DFT results

- Mg$_2$Zn$_3$Se$_3$TeS in Cm: TASK theoretical band gap 2.81 eV